Simulation summary

Compound  Space group  Case  Functional  Remark  Result
tetragonal BaNi2SnSb  P4/nmm  neutral missing antimony atom, 30-atom host supercell, chemical potentials taken from the elemental phases  PBEsol  -  defect formation energy 2.47 eV
Ti2Rh  I4/mmm  Li substituting for Rh, 1 in 9  PBEsol  -  density of states within about 0.4 eV of the Fermi level 0.665 states/eV per atom
rock-salt ZrN  Fm-3m  tantalum substituting for zirconium, site fraction 1/27  PBEsol  -  substitution energy 1.76 eV
K2AlH5  P4/mmm  Sn substituting for Al, 1 in 4  PBEsol  doubtful: the moment doesn't fit the electron count, so bands are partly filled on this k-mesh  net spin moment of the cell 0.556 μB; largest spin moment on one atom 0.054 μB
rhombohedral Cd2Zn5Te7  R3m  -  revPBE0  -  computed widest gap near the Fermi level 2.527 eV; computed gap between filled and empty levels 2.527 eV
hexagonal Be2Hf  P6/mmm  (11-20) face, thickness t = 7.5 Å  r2SCAN+SOC  -  density of states within about 0.2 eV of the Fermi level 0.870 states/eV per atom
orthorhombic K2HfH4F2  Amm2  -  HSE06  -  computed band gap 4.91 eV
orthorhombic Nb3MoCN2  Immm  (010) face, thickness t = 10.9 Å  PBEsol  -  computed band gap 0.00 eV